At the r²SCAN with HSE06 band edges level, Sr on BeTe(001) (remark: this method failed a lab check: a barrier's change between two contacts on one III–V crystal; this method failed a lab check: a barrier's change between two nitrides or other such compounds on Si or Ge) shows an electron barrier height of 0.95 eV and a hole barrier height of 1.46 eV. At the r²SCAN+rVV10 with HSE06 band edges level, a film of Ag₂ZnSiS₄ (010) (Pc) on SrTa₄O₁₁ (10-12) (P6₃22) shows a VBO (Ag₂ZnSiS₄ − SrTa₄O₁₁) of 2.19 eV and a CBO (Ag₂ZnSiS₄ − SrTa₄O₁₁) of 0.26 eV.